According to DFT-PBEsol, rhombohedral ordered Hg₀.₆Zn₀.₄Se (space group R3m) has a formation energy from the elements of -0.36 eV atom⁻¹.